Calculated properties

Compound, System, Method, Remark, Result
a free-standing (100) film of 8 cation layers cut from tetragonal (P42/nmc) Hf0.5Zr0.5O2, "indexed on a 3.6 × 3.6 × 5.2 Å cell, Hf and Zr in alternate planes, with 2 H2O taken up on each face per 37 Å² cell", LDA on r²SCAN+rVV10 geometries, not checked against measurements; sensitive to the arrangement of H, magnitude of the vacuum-level offset between the two faces 0.00 eV
vacuum-separated HfO2 (101) slab containing 8 cation planes and constructed from the nonpolar orthorhombic structure (space group Pbcn), "indexed in a 4.9 × 5.7 × 5.2 Å basis, double-sided H2O adsorption, 3 per side per 41 Å² cell", r²SCAN+rVV10, not checked against measurements; sensitive to the arrangement of H, "magnitude of the vacuum-level offset between the two faces 0.00 eV; ionization energy shift with respect to the bare film (referenced to the bulk band edge, average of both faces) -0.32 eV"
"anatase TiO2 (101) (bulk I41/amd, free-standing slab, 4 cation layers)", "2×1 lateral supercell (A = 39 Å²), top and bottom surfaces each carrying 4 HF", r²SCAN on r²SCAN+rVV10 geometries, not checked against measurements; some molecules are loosely bound and turn easily; sensitive to the arrangement of H, magnitude of the vacuum-level offset between the two faces 0.47 eV
"6-cation-layer α-Al2O3(11-20) slab (corundum, R-3c) in vacuum", "indices for (a, b, c) = (4.8, 4.8, 13.0) Å, substitutional NH on O sites, 2 per 36 Å² on each side", r²SCAN+rVV10, not checked against measurements; sensitive to the arrangement of H, "magnitude of the vacuum-level offset between the two faces 0.00 eV; ionization energy shift with respect to the bare film (referenced to the bulk band edge, average of both faces) -2.19 eV"
C2/m β-Ga2O3 as a free-standing (-201) film of 6 cation layers, "planes indexed in a 12.2 × 3.0 × 5.8 Å lattice, (2×1) surface mesh, loading of 2 H2O/45 Å² on each face", PBEsol on r²SCAN+rVV10 geometries, not checked against measurements; sensitive to the arrangement of H, magnitude of the vacuum-level offset between the two faces 0.01 eV
a free-standing (111) film of 5 cation layers cut from monoclinic (P21/c) ZrO2, with 1 HCl taken up on each face per 49 Å² cell, r²SCAN+rVV10, not checked against measurements; sensitive to the arrangement of H, "magnitude of the vacuum-level offset between the two faces 0.00 eV; ionization energy shift with respect to the bare film (referenced to the bulk band edge, average of both faces) 0.87 eV"
free-standing wurtzite (P6_3mc) AlN(10-10) slab with 6 cation layers, "2×1 lateral supercell (A = 31 Å²), top and bottom surfaces each carrying 2 HF", PBEsol on r²SCAN+rVV10 geometries, not checked against measurements; sensitive to the arrangement of H, magnitude of the vacuum-level offset between the two faces 0.01 eV
a free-standing (11-20) film of 10 cation layers cut from wurtzite (P63mc) GaN, with 1 HCl taken up on each face per 29 Å² cell, r²SCAN on r²SCAN+rVV10 geometries, not checked against measurements; sensitive to the arrangement of H, magnitude of the vacuum-level offset between the two faces 0.00 eV